First-principles data

YTiF6 in Immm; HSE06 hybrid DFT; computed energy band gap 3.09 eV
CeMn(AsO₄)₂ in I-4m2; HSE06 hybrid DFT; computed energy band gap 2.74 eV
RbNi(SeO₄)₂ in R-3; HSE06 hybrid DFT; computed energy band gap 2.26 eV
vanadium(IV) selenide in R-3m; r²SCAN+rVV10; computed energy band gap 0.00 eV
Sr₂IrInC (strontium iridium indium carbide) in P4/mmm; HSE06 hybrid DFT; computed energy band gap 0.00 eV
Cs4Fe2O5 in C2/c; HSE06 hybrid DFT; computed energy band gap 3.89 eV
C₁₃H₁₆O₃ in P2₁; r²SCAN+rVV10; computed energy band gap 4.48 eV
MgNiSnO(PO₄)₂ in Pnma; HSE06 hybrid DFT; computed energy band gap 4.62 eV
K₃PdPu₂O₉ (potassium palladium plutonium oxide) in P-3m1; r2SCAN meta-GGA; computed energy band gap 0.00 eV
SrHoCuS₃ (strontium holmium copper sulfide) in Cmcm; HSE06 hybrid DFT (remark: 4f levels left out); computed energy band gap 2.24 eV
Mg₆IrBi₂ intermetallic in Immm; r²SCAN+rVV10; computed energy band gap 0.00 eV
C₅H₄O₂N₂ in P2₁/m; HSE06 hybrid DFT; computed energy band gap 4.33 eV